First-principles data

Calculations on a neutral vacant Ta site (site 1 of 3) in TaVC2 [#143] (36-atom cell) with r2SCAN meta-GGA yield an average outward relaxation of the first-neighbor shell around the defect of 0.048 Å and a largest displacement magnitude among host-lattice atoms of 0.210 Å.
With MACE-MPA-0 (machine-learned potential), we obtain for a neutral Cd-on-Te antisite (site 1 of 6) in Zn3Hg2CdTe6 [#6] (24-atom cell, from the pure elements) an E_f of 1.70 eV.
Calculations on NbHf4C5 [#87] with PET-OMat-S (machine-learned potential) yield an average volume per atom of 12.3 A^3/atom.
With HSE06 hybrid DFT, we obtain for Hf2Ge(100) surface [#140] (9.8 Å film) (remark: doubtful: it includes the strain energy of another functional's geometry) a surface energy σ of 2.62 J/m2.
Calculations on a sheet of Pt2ZrS2Se4 [#8] (2 layers) with HSE06+D3 (remark: doubtful) yield an ionization potential (IP) of 6.09 eV.
Calculations on Ta2YN4 [#63] with HSE06 hybrid DFT yield a density of states N(E) averaged over approximately EF ± 0.4 eV of 0.113 states/eV per atom.
With DFT (PBEsol), we obtain for the (100) surface of Nb8Ir [I4/mmm] (4.8 Å film) a vacuum work function of 3.83 eV.
With r2SCAN meta-GGA, we obtain for Sn4Cu3AgNi8 [#123] a lattice parameter along the a axis of 4.249 Å and a lattice parameter c of 11.79 Å.
With HISS, we obtain for the (001) surface of Y2GaTe [Cmcm] (4.1 Å film) a calculated VBM–CBM gap of 0.00 eV.
With HSE06 hybrid DFT, we obtain for Ni3Co4Ru(110) surface [#25] (8.1 Å film) a density of states N(E) averaged over approximately EF ± 0.2 eV of 0.242 states/eV per atom, a spin polarization ratio near the Fermi energy of -2.46 % and a maximum atom-resolved spin moment of 2.205 Bohr magnetons.
Calculations on V2Ga2O7 [#12] with HISS yield a calculated VBM–CBM gap of 1.31 eV.
With HSE06 hybrid DFT, we obtain for SnAgNb4C2(11-20) surface [#187] (7.9 Å film) a calculated VBM–CBM gap of 0.00 eV.